{"compound": "Zr5Ru4Co", "space_group": "P4/mmm", "system": "external pressure of 9 GPa", "method": "DFT (PBEsol)", "remark": "doubtful", "mean density of states in a window of roughly ±0.2 eV centred on EF [states/eV per atom]": 0.446}